DFT results

Crystal, Space group, Case, Theory, Magnetic moment on the W atom [μB]
ruthenium, P63/mmc, "W impurity on the (0001) surface, one W adatom for each 8.1 Å of step, occupying an hcp hollow on the terrace, with the square-microfaceted close-packed A step, on a non-reconstructed (01-19) vicinal face whose terraces average 10.5 Å across and are bounded alternately by A and B steps", PBEsol, 0.0